Computed values

HfZrGe$_2$O$_8$ (Pmmm, No. 47) was studied in PBE, where its lowest zone-center optical phonon frequency (negative if imaginary) equals 41.84 cm⁻¹.